DFT results

compound  symmetry  system  method  remark  result
HfN  Fm-3m, cubic  fully relaxed (111)[11-2] shear deformation  r²SCAN  past the first instability in r2SCAN  true shear stress (at 28% shear strain) 39.2 GPa; true shear stress (at 31.5% shear strain) 40.5 GPa; true shear stress (at 35% shear strain) 41.7 GPa; true shear stress (at 38.5% shear strain) 42.2 GPa; true shear stress (at 42% shear strain) 42.5 GPa; true shear stress (at 45.5% shear strain) 42.7 GPa
Co  P63/mmc, hexagonal  shear plane (0001), shear direction [1-100], constant isotropic confining pressure 4 GPa, all other stresses relaxed, stress and strain zeroed after pressurization  r²SCAN  -  true shear stress (at 8.3% shear strain) 4.12 GPa; true shear stress (at 8.8% shear strain) 4.11 GPa; true shear stress (at 9.2% shear strain) 4.04 GPa
Nb  Im-3m, cubic  fully relaxed (112)[11-1] shear deformation  PBEsol  -  true shear stress (at 21% shear strain) 9.20 GPa; true shear stress (at 24.5% shear strain) 10.8 GPa; true shear stress (at 28% shear strain) 12.2 GPa